First-principles data

Compound; Space group; Method; Enthalpy of formation [eV per atom]
V-Mn-Ru compound V4MnRu; P4/mmm; DFT (PBEsol); -0.29